Relaxed structures from a DFT study of the gas-phase protolysis Pt(CH3)2(cod) + (CH3)2NNH2 → Pt(CH3N(CH3)NH)(CH3)(cod) + CH4; cod: 1,5-cyclooctadiene

They can include metastable forms and fragments. Learned potentials proposed many of the starting structures.

A free molecule (11 C, 22 H, 2 N and 1 Pt atoms, singlet), relaxed in ωB97X-D3(BJ):
36
pbc="F F F"
Pt -0.64 0.545 0.088
C -2.525 1.334 0.282
H -3.132 0.683 0.936
H -3.02 1.385 -0.701
H -2.522 2.346 0.719
C -0.898 -2.103 -3.033
H -0.449 -1.255 -3.569
H -1.954 -2.201 -3.365
H -0.361 -3.027 -3.304
N -0.792 -1.87 -1.6
C -1.341 -2.98 -0.837
H -2.428 -3.12 -1.026
H -0.821 -3.917 -1.097
H -1.207 -2.78 0.237
N -1.418 -0.654 -1.262
H -2.432 -0.731 -1.326
C 1.44 0.154 -0.669
H 1.239 -0.31 -1.639
C 1.265 -0.649 0.439
H 0.928 -1.67 0.243
C 1.805 -0.344 1.826
H 2.087 -1.292 2.308
H 2.734 0.236 1.74
C 0.785 0.387 2.72
H 1.301 0.899 3.552
H 0.119 -0.358 3.183
C -0.097 1.364 1.968
H -1.019 1.627 2.497
C 0.33 2.248 0.956
H -0.315 3.111 0.762
C 1.777 2.404 0.502
H 1.949 3.453 0.218
H 2.454 2.212 1.348
C 2.127 1.503 -0.697
H 3.221 1.366 -0.774
H 1.814 2.006 -1.624

The reactants' complex (12 C, 26 H, 2 N and 1 Pt atoms, singlet), relaxed in ωB97X-D3(BJ):
41
pbc="F F F"
Pt -0.397 1.346 -0.314
C -2.334 1.984 -0.025
H -2.638 2.702 -0.804
H -2.479 2.463 0.959
H -3.036 1.134 -0.085
C -0.904 1.131 -2.298
H -1.897 0.672 -2.436
H -0.95 2.132 -2.761
H -0.167 0.536 -2.867
C 0.374 2.169 1.615
H -0.282 3.028 1.79
C -0.152 0.908 1.849
H -1.181 0.848 2.217
C 0.642 -0.375 1.966
H 1.05 -0.465 2.989
H -0.067 -1.204 1.834
C 1.774 -0.523 0.931
H 1.963 -1.596 0.783
H 2.713 -0.092 1.309
C 1.452 0.085 -0.424
H 1.208 -0.631 -1.214
C 1.761 1.379 -0.811
H 1.779 1.591 -1.885
C 2.385 2.449 0.06
H 2.165 3.42 -0.412
H 3.486 2.347 0.055
C 1.861 2.469 1.509
H 2.422 1.76 2.134
H 2.051 3.464 1.939
C -0.665 -3.904 0.26
H -0.59 -3.764 1.348
H -1.568 -4.517 0.05
H 0.218 -4.457 -0.094
N -0.714 -2.605 -0.387
C -0.775 -2.721 -1.837
H -1.682 -3.27 -2.175
H -0.791 -1.716 -2.284
H 0.113 -3.257 -2.207
N -1.812 -1.872 0.137
H -1.659 -0.891 -0.087
H -2.679 -2.159 -0.326
